DFT results

r2SCAN+rVV10 run on α-cristobalite SiO2(101) slab bearing 4.9 single silanols (≡Si-OH) per square nanometer of surface, band of the bend of OH bonded to Si (the lower in wavenumber of 2 such; one mode per cell) at the reacting site before the step O-H* + Si(nPr)(OMe)3 → O-Si(nPr)(OMe)2* + MeOH, simulation cell of 1.6 nm² (remark: not checked against measurements) finished: integrated IR absorption intensity per cell, polarised along the surface normal = 11 km/mol
PBEsol run on (0001) surface of β-Si3N4 bearing 6.0 NH2 and 6.0 NH per square nanometer, band of the N-C stretch of CH2 bonded to C and N (mixed with the N-C stretch of CH3 bonded to N; rock of CH3 bonded to C; 2 modes per cell) at the reacting site after the step N-H* + Hf(NEtMe)4 → N-Hf(NEtMe)3* + HNEtMe, simulation cell of 1.5 nm² (remark: not checked against measurements; the product may have lower forms; rough, from few k-points) finished: infrared intensity per cell, sum of the two in-plane polarizations = 160 km/mol